Simulation summary

PBEsol + transition-state theory with r²SCAN vibrations run on Ta2Si (ditantalum silicide) in #140, stoichiometric crystal (remark: the same calculation in r2SCAN missed its lab check on diffusion in compounds; a lower path may exist) finished: Ea of Si net-transport diffusivity (not tracer) at 300 °C, ⊥ c = 6.51 eV, log10 of the mass-transport (not tracer) diffusion coefficient of Si in cm²/s at 100 °C in the basal plane = -87.1, log10 of the mass-transport (not tracer) diffusion coefficient of Si in cm²/s at 300 °C in the basal plane = -56.4, log10 of the mass-transport (not tracer) diffusion coefficient of Si in cm²/s at 400 °C in the basal plane = -47.9